Simulation summary

- iridium indium oxide Ir₂InO₆ (P3̄1m), neutral Inᵢ, 27-atom simulation cell, with respect to the elemental phases: SevenNet-l3i5 (machine-learned potential) formation enthalpy -0.17 eV
- strontium yttrium copper sulfide SrYCuS₃ (Cmcm), neutral V_{Y}, 36-atom simulation cell, with respect to the elemental phases: SOGGA (remark: doubtful: it includes the strain energy of another functional's geometry) formation enthalpy 7.98 eV
- titanium niobium silicide Ti₂NbSi₆ (C222), (001) surface plane, d_slab = 6.6 Å: r²SCAN specific surface energy 2.10 J m-2
- YbIr2 (Fd-3m), Sc substituting for Yb, 1 in 8: OFR2 (remark: doubtful: it includes the strain energy of another functional's geometry) ΔE_sub -0.29 eV
- lanthanum scandium palladium oxide La₂ScPdO₆ (C2/m), N_{O} (4-fold site), site fraction 1/18: r²SCAN ΔE_sub 3.83 eV
- In₆GaP₄As₃ (P1), neutral Ga_{P} (site 1 of 4), calculated in a cell of 28 atoms: r²SCAN mean outward NN displacement Δr around the defect 0.062 angstrom, largest displacement magnitude among host-lattice atoms 0.141 angstrom
- RhCoZnSn intermetallic (F4̄3m): SevenNet-0 (machine-learned potential) average volume per atom 14.6 Å^3/atom
- ordered Hf₀.₈Ti₀.₂Zn (P4/mmm): r2SCAN+SOC calculated bandgap energy 0.00 eV